Compound & Space group & Case & Method & Remark & Specific surface energy [J/m²] \\
\hline
BaMgAsF & P4/nmm, No. 129 & (100) slab, 6.5 Å thick film & r²SCAN+SOC & doubtful: it includes the strain energy of another functional's geometry & 0.85 \\
SrBiBS$_{4}$ & C2/m, No. 12 & (110) slab, 11.2 Å thick film & PBEsol+D3(BJ) & doubtful: it includes the strain energy of another functional's geometry & 0.62 \\
K$_{2}$CdGeSe$_{4}$ & I$\bar{4}$2m, No. 121 & (001) slab, 6.8 Å thick film & DFT-PBEsol & - & 0.68 \\
Sr$_{3}$IrN$_{3}$ & P6$_{3}$/m, No. 176 & (0001) slab, 13.1 Å thick film & DFT-r2SCAN & - & 0.72 \\